DFT results

rhombohedral Br5 Re3 S2 in #146; r2SCAN; r2SCAN-calculated ε_inf 4.72
NaHSO4·H2O in Cc; r2SCAN; r2SCAN-calculated ε_inf 2.17
rhombohedral C1 F1 Na3 O3 in #155; r2SCAN; r2SCAN-calculated ε_inf 2.17
tetragonal Cu2 Mo1 Se4 in #112; r2SCAN; r2SCAN-calculated ε_inf 7.38
cubic Pb1 Sr3 Te4 in #221; r2SCAN; r2SCAN-calculated ε_inf 8.58
orthorhombic F3 Li2 Rb1 in #62; r2SCAN; r2SCAN-calculated ε_inf 1.95
Cu2CdI4 in I-42m; r2SCAN; r2SCAN-calculated ε_inf 5.15
hexagonal La1 O6 Pb1 Sb1 in #182; r2SCAN; r2SCAN-calculated ε_inf 4.06
tetragonal In1 K1 Mg1 Sb2 in #119; r2SCAN; r2SCAN-calculated ε_inf 9.75
rhombohedral K3B6O10Cl (KBOC) in #160; r2SCAN; r2SCAN-calculated ε_inf 2.41
okayamalite (Ca2SiB2O7); r2SCAN; r2SCAN-calculated ε_inf 2.99
orthorhombic Li1 Na2 O4 P1 in #33; r2SCAN; r2SCAN-calculated ε_inf 2.27
trigonal Be2 Mg1 N2 in #164; r2SCAN; r2SCAN-calculated ε_inf 4.37
tetragonal Hf1 Li2 Mg1 O4 in #119; r2SCAN; r2SCAN-calculated ε_inf 3.59
orthorhombic Cu3 P1 S3 Se1 in #31; r2SCAN; r2SCAN-calculated ε_inf 8.81
monoclinic BiO2 (dibismuth tetroxide) in #15; r2SCAN; r2SCAN-calculated ε_inf 6.29
K2C2 in I41/acd; r2SCAN; r2SCAN-calculated ε_inf 2.36
cubic Li3 Sb1 Se4 in #215; r2SCAN; r2SCAN-calculated ε_inf 3.24
CrVO4-type thallic phosphate; r2SCAN; r2SCAN-calculated ε_inf 3.67
trigonal ordered Ga0.5Al0.5GeTe in #164; r2SCAN; r2SCAN-calculated ε_inf 9.23
triclinic Rb2 S6 Sb2 Ti1 in #2; r2SCAN; r2SCAN-calculated ε_inf 9.95
CsAuS in Cmcm; r2SCAN; r2SCAN-calculated ε_inf 4.10
K3NBr6 in C2/m; r2SCAN; r2SCAN-calculated ε_inf 3.38
BaTe2 in I4/mcm; r2SCAN; r2SCAN-calculated ε_inf 7.52
rhombohedral ordered Cs0.5Na0.5Cu3S2 in #160; r2SCAN; r2SCAN-calculated ε_inf 4.82
cubic Hf1 O6 Rb2 Te1 in #225; r2SCAN; r2SCAN-calculated ε_inf 4.10
rhombohedral ordered Sr0.5Ca0.5CO3 in #148; r2SCAN; r2SCAN-calculated ε_inf 2.56
LiBaSb in P63/mmc; r2SCAN; r2SCAN-calculated ε_inf 8.53
rhombohedral Li1 S2 Sc1 in #166; r2SCAN; r2SCAN-calculated ε_inf 6.22
tetragonal Cs6 I2 Pt1 Se1 in #99; r2SCAN; r2SCAN-calculated ε_inf 3.68
orthorhombic As1 N1 O1 Th2 in #67; r2SCAN; r2SCAN-calculated ε_inf 10.87
rhombohedral ordered Na0.8Li0.2F in #166; r2SCAN; r2SCAN-calculated ε_inf 1.85